First-principles data

- HfPbO4 in No. 119, with the lattice vectors of HfSnO4: r²SCAN calculated smallest direct gap 2.858 eV